DFT results

Compound; Symmetry; Functional; E_form [eV/atom]
Ga4N3P; P3m1; PBEsol; -0.38
Ba2CoF10Mn2; C2/m; PBE+U; -3.33